Simulation summary

With r2SCAN+U+rVV10, we obtain for K3Mn2Cl7 (I4/mmm) a magnetic moment per atom of 0.00 μB/atom.
Calculations on Mg2FeO4 (Cmmm) with r2SCAN+U yield a magnetic moment per atom of 0.00 μB/atom.
Calculations on Ca$_{2}$CuF$_{6}$ (Cmce) with DFT-r2SCAN yield a magnetic moment per atom of 0.11 μB/atom.
Calculations on Ba$_{2}$Cr$_{3}$As$_{2}$O$_{2}$ (I4/mmm) with DFT-r2SCAN yield a magnetic moment per atom of 0.00 μB/atom.